DFT results

NbVSb4 [Cm], Ta substituting for Nb, 1 in 6 | r2SCAN+SOC (remark: doubtful: it includes the strain energy of another functional's geometry) | substitution energy E_sub: 0.43 eV
Ti₃AuH₃ [Pm3̄n], Ga_Au, 1 in 4 | PBEsol | substitution energy E_sub: 0.17 eV
SrZnF₅ [C2/c], K_Sr, 1 in 4 | PET-OMat-S (machine-learned potential) | substitution energy E_sub: 6.42 eV
Ba₂CaTaO₆ [C2/m], Na_Ca, 1 in 4 | PET-MAD-S 1.6 (machine-learned potential) | substitution energy E_sub: 5.26 eV
SnSiGe2 [P-4m2], Pb substituting for Si (site 1 of 2), 1 in 8 | rVV10 (remark: doubtful: it includes the strain energy of another functional's geometry) | substitution energy E_sub: 0.56 eV
Hf₂Ti₂Al₃ [Cmmm], Zr_Hf, 1 in 8 | PBEsol | substitution energy E_sub: -0.05 eV
TiPd₅Sb [P4/mmm], Pb_Sb, 1 in 4 | OFR2 (remark: doubtful: it includes the strain energy of another functional's geometry) | substitution energy E_sub: 0.42 eV
Ir₂AuZn₃ [C2/m], Ga_Zn (8-fold site), 1 in 12 | HSE06 | substitution energy E_sub: -0.49 eV
W2B [I4/mcm], Al substituting for B, 1 in 8 | HSE06 | substitution energy E_sub: 2.24 eV
Co₂AlSi₂ [P3̄m1], Cd_Al, 1 in 9 | PET-OMAD-S (machine-learned potential) | substitution energy E_sub: 2.38 eV
Ba₂ZrRhO₆ [Fm3̄m], Sc_Zr, 1 in 4 | PBEsol | substitution energy E_sub: 1.33 eV
LaGa₆ [P4/nbm], In_Ga (5-fold site), 1 in 24 | HSE06 (remark: doubtful: it includes the strain energy of another functional's geometry) | substitution energy E_sub: 0.28 eV